Simulation summary

Crystal & Symmetry & Functional & G_VRH [GPa] & VRH-averaged elastic modulus E [GPa] & C11 [GPa] & C12 [GPa] & C13 [GPa] & C33 [GPa] \\
\hline
RuNiAl2 & P4/mmm & PET-OMat-S (machine-learned potential) & 109.2 & 272.6 & 324.1 & 89.09 & 125.6 & 293.6 \\